HSE06 on r2SCAN geometries run on Zn2SnO4 (P4122) with In on 6.25% of the Zn sites (1.5×10²¹ cm⁻³), periodic array of neutral dopants, site beside 6 O, at the undoped r2SCAN lattice, site symmetry 2, no spin-orbit coupling (remark: not checked against measurements; another form is close in energy, and other methods may prefer it) finished: valence-band shift ΔEv relative to the undoped crystal, aligned at the host cores = -0.068 eV, spectral weight retained by the valence band edge = 96 %, In character at the top of the valence band = 0.3 %, change in CBM energy due to doping, with the host atom cores as reference = -0.273 eV, band-unfolding weight of the CBM state = 99 %, In-projected weight of the conduction-band edge = 3.3 %
optB88-vdW on rev-vdW-DF2 geometries run on hydroxylated wurtzite ZnO(0001), with 5.6 bridging OH per nm², ordered monolayer of the aminosilane C16H37NSi (O-H* + R-SiMe2(NMe2) → O-SiMe2R* + HNMe2, R = dodecyl), 2.77 molecules/nm², 1 per cell (remark: not checked against measurements; the polar slab has an unscreened field) finished: energy of reaction per attached molecule starting from the unfunctionalised substrate and the gas (negative if downhill) = -2.17 eV
PBE0-D3(BJ)//ωB97X-D3(BJ) run on gas-phase ligand exchange between WH(O)₂Cl and SiH₄ to form WH₂(O)₂ and SiH₃Cl (remark: not checked against measurements) finished: 298 K activation enthalpy for the singlet channel measured from the separated-reactant asymptote = 88.9 kJ mol⁻¹
HISS run on O vacancy with added H near the interface of SiO₂ on the polar faces of 4H-SiC, depth 5.0 Å from interface 1 into amorphous SiO₂, 4H-SiC Si face (0001) (remark: one site in one model; one charge is only metastable; the same calculation in HSE06 missed its lab check) finished: thermodynamic charge-state transition energy (0/-1) measured from the valence band top of 4H-SiC = 3.83 eV
rev-vdW-DF2 run on pristine Mo(110) slab, band of the rock of CH3 bonded to Si (mixed with the rock of CH3 bonded to Mo and Si; the higher in wavenumber of 2 such; one mode per cell) at the reacting site after the step SiHMe3 → SiMe3* + H*, 1.1 nm² surface cell (remark: not checked against measurements; the product may have lower forms) finished: IR intensity per cell from the dynamic dipole normal to the surface = 0.0 km/mol
hybrid DFT (HSE06) run on H at an interstitial site in amorphous In-Hf oxide (In:Hf = 5:1 at. ratio), structure 6, 155 atoms per cell, EF = EC, μ = ½E(H₂) (remark: a learned potential made the glass; the activation energy is too high, to judge by measurements on In-Ga-Zn oxides) finished: ΔEf(min) + ΔEm(long-range) for charge state +1 = 0.25 eV
PBEsol on rescaled r2SCAN geometries run on ZrSi₂ (No. 63), F bound to the Zr vacancy, F coordinated to 1 Si, host Si in off-lattice positions (remark: not checked against measurements) finished: interstitial F–vacancy binding energy without zero-point correction (positive = attractive) = 1.57 eV, Eb(F–vacancy) for interstitial F (positive = bound, incl. r²SCAN ZPE) = 1.57 eV
harmonic transition-state theory on r2SCAN+rVV10//rev-vdW-DF2 run on reaction Ru(MeCp)2* + O* → Ru(cyclo[C(CH2)CHCHCHCH])(MeCp)* + OH* on Ru(0001) precovered with 7.5 O per nm², supercell area of 1.59 nm² (remark: the same calculation in rev-vdW-DF2 missed its lab check on clean surfaces' barriers; may be too fast, as any rise to the separated fragments isn't counted) finished: log10 of the site-normalized forward rate constant in s⁻¹ at unit coverages, 200 °C = -4.2, log10 of the site-normalized forward rate constant in s⁻¹ at unit coverages, 300 °C = -1.2, log10 of the site-normalized forward rate constant in s⁻¹ at unit coverages, 400 °C = 1.0
harmonic transition-state theory on r2SCAN+rVV10//rev-vdW-DF2 run on the reaction H2O2* → 2 OH* on Ir(111) precovered with 2.5 Me-amd per nm², 1.61 nm² cell, Me-amd: N,N'-dimethylacetamidinate (remark: the same calculation in rev-vdW-DF2 missed its lab check on clean surfaces' barriers) finished: log10 kf(200 °C) in s⁻¹ = 10.8, log10 kf(300 °C) in s⁻¹ = 11.0, log10 kf(400 °C) in s⁻¹ = 11.1, 300 °C reverse rate constant per site at unit coverages, log10(k/s⁻¹) = -10.2
hybrid DFT (HSE06) run on AlN, P dopant on a N site, total spin moment of 1 μB in the +1 charge state and 0 μB in the 0 charge state finished: ΔQ in the one-dimensional configuration coordinate diagram (+1/0) = 1.46 amu^½ Å, largest shift in atomic position between the relaxed +1 and 0 charge states = 0.21 Å
rev-vdW-DF2 run on Si(CH₃)₂(OC(CH₃)(CHC(CH₃)(O)))/Pt(111) adsorption system finished: smallest bond length between O of the adsorbate and Pt of the surface = 2.19 Å, smallest bond length between C of the adsorbate and Pt of the surface = 2.12 Å, smallest bond length between Si of the adsorbate and Pt of the surface = 2.33 Å, maximum C-C bond length within the adsorbate = 1.53 Å, longest C-O bond length in the adsorbate = 1.40 Å, oxygen–silicon bond length in the adsorbate = 1.70 Å
rev-vdW-DF2//r2SCAN+rVV10 run on H/3C-SiC(001)-2×1, reaction NH2(g) + H* → NH3(g) (abstraction by a radical) at a surface Si atom, 1.52 nm² supercell (remark: not checked against measurements) finished: reaction energy with both reactants and products at infinite separation = -1.23 eV, product-complex energy relative to the separated reactants (products adsorbed, not yet desorbed) = -1.35 eV, desorption energy of the volatile product = 0.12 eV